Calculated properties

## IrAsS [Pca21]
r2SCAN results
computed smallest direct gap: 2.413 eV

## ZnBr$_{3}$ [C2], on the lattice of HgBr3
HSE06 results
remark: doubtful: it relaxed to a cell whose proportions differ from the given one's by over 8%
computed smallest direct gap: 3.660 eV

## RbC2O2 [C2/m]
DD-PBE0 results
computed smallest direct gap: 6.238 eV

## Hf$_{2}$CN$_{4}$ [P$\bar{3}$m1]
r2SCANh+SOC results
computed smallest direct gap: 3.768 eV

## TaSr$_{2}$NO$_{3}$ [Cmcm]
GW (G0W0 from r2SCAN) results
computed smallest direct gap: 2.107 eV

## Ba2ScO3Cl [P4/nmm]
evGW0@r2SCAN results
computed smallest direct gap: 5.309 eV

## KNaMg2Ge4O10F2 [C2/m]
PBEsol results
computed smallest direct gap: 3.394 eV

## CaK$_{2}$H$_{3}$F [Immm], -0.5% biaxial strain in the (001) plane
DD-r2SCANH results
computed smallest direct gap: 6.496 eV